According to r2SCAN+rVV10//rev-vdW-DF2, the reaction Al(CH3CH(CH2)CH3)3Br* + ZrBr3* → Al(CH3CH(CH2)CH3)2Br* + Zr(CH3CH(CH2)CH3)Br3* on Al-terminated D023-ZrAl3(110) (remark: the same calculation in rev-vdW-DF2 missed its lab check) has a ΔE‡ from the separately adsorbed reactants of 0.68 eV.
At the RPBE//rev-vdW-DF2 level, the reaction Ir(MeCp)* + H* → Ir* + MeCpH* on Ir(100) (MeCpH: 1-methylcyclopentadiene) (remark: only an estimate, as no saddle converged) shows a ΔE‡ from the separately adsorbed reactants of 2.64 eV.
At the optB88-vdW//rev-vdW-DF2 level, the reaction Rh(MeCp)(chd)* + O* → Rh(MeCp)* + cyclo[CH(O)CHCH2CH2CHCH]* on Rh(100) (chd: 1,3-cyclohexadiene) (remark: the same calculation in rev-vdW-DF2 missed its lab check; an adsorbed state has a lower form, perhaps behind a barrier; the path may rise further; only an estimate, as no saddle converged) shows a ΔE‡ from the separately adsorbed reactants of 0.60 eV.